Sc₃Sb₂Se (Immm); PET-OMAD-S (machine-learned potential); formation energy: -1.24 eV per atom